First-principles data

Within r2SCAN, LaBiO3 (Pnma) is found to have a shear modulus G of 37.2 GPa, an E of 98.5 GPa, a Poisson's ratio of 0.32, a density of 7.64 g/cm³, a bulk modulus −V(∂P/∂V) of 91.5 GPa and a universal anisotropy index A^U of 0.55. Ca4Ni4Si3 (Cmcm) was studied in r2SCAN, where its DOS at the Fermi level equals 0.39 per eV per atom. Sc2Pt2In (P4/mbm) was studied in r2SCAN, where its per-atom electron population of the occupied Sc(3d) states equals 1.8, its centroid of the occupied Sc 3d PDOS (EF = 0) equals -2.62 eV, its per-atom electron population of the occupied Pt(5d) states equals 9.0, its centroid of the occupied Pt 5d PDOS (EF = 0) equals -3.55 eV, its per-atom electron population of the occupied In(5s) states equals 1.2 and its centroid of the occupied In 5s PDOS (EF = 0) equals -5.87 eV. Within r2SCAN, ScHfTi2N4 (P2/m) is found to have a nearest-neighbour bond length d(Ti–N) of 2.15 Å, a nearest-neighbour bond length d(Hf–N) of 2.21 Å and a nearest-neighbour bond length d(Sc–N) of 2.22 Å. Within r²SCAN+rVV10, SnGeSe2 (Pmc21) is found to have a bandgap pressure coefficient αP of -58.3 meV/GPa, a calculated slope of Eg versus the natural logarithm of volume of 1.65 eV and a bulk modulus −V(∂P/∂V) of 28.2 GPa. K2Ca2AsP (P4mm) was studied in r²SCAN+rVV10, where its cell volume per atom equals 31.8 Å^3/atom. Within r²SCAN+rVV10, Rb3Y2HfS6 (C2/m) is found to have a bare intraband plasma frequency ħω_p of 2.15 eV, a minimum unscreened plasma energy over polarizations of 1.37 eV, a lowest volume plasmon energy Ep of 1.14 eV, a width of the transparent window on the high-energy side of the plasmon of 2.20 eV, a percentage of solar radiation absorbed by an opaque slab of 78 % and a daylight transmission at 10 nm thickness of 88 %. Within r²SCAN+rVV10, Pd2IrSe6 (C2/m) is found to have a bulk modulus B of 66 GPa. KZnVCl6 (C2/c) was studied in r²SCAN+U+rVV10, where its Bader volume averaged over K sites equals 21.6 Å^3, its Bader volume averaged over Zn sites equals 10.2 Å^3, its Bader volume averaged over V sites equals 9.3 Å^3 and its Bader volume averaged over Cl sites equals 30.8 Å^3. Mg5O(OH)8 (P-3m1) was studied in r²SCAN+rVV10, where its VB1–VB2 splitting equals 0.00 eV. YRuZn2 (Pnma) was studied in r2SCAN, where its DOS at the Fermi level equals 0.52 per eV per atom. Within r²SCAN+rVV10, La4GeSeS2 (P2/m) is found to have a L* (CIELAB colour) of 59, a CIE 1976 a* coordinate of 3, a CIELAB b* (+ yellow, − blue) of 3 and a chroma (C*ab) of 4.